Calculated properties

Within GGA-PBEsol, In2GaAlN4 (space group Pm) (-2% uniaxial strain along [001]) is found to have a strain energy Es of 3.349 meV atom⁻¹ and a uniaxial normal stress (compression negative) of -3.947 GPa.